* ZrIr2Co (C2/m): r²SCAN atomic volume 14.6 Å³/atom
* SnHgSe2 (P63mc): rVV10 frequency of the lowest Γ-point optical mode (negative values denote imaginary frequencies) 11.30 cm^-1
* ordered In0.5Ga0.5Sb (P3m1): PET-MAD-S 1.6 (machine-learned potential) Voigt–Reuss–Hill shear modulus 24.48 GPa, E_Hill 62.03 GPa, C11 80.10 GPa, C12 26.70 GPa, C13 23.77 GPa, C33 90.47 GPa
* BaAlGaO4 (P1): rev-vdW-DF2 calculated band gap 3.78 eV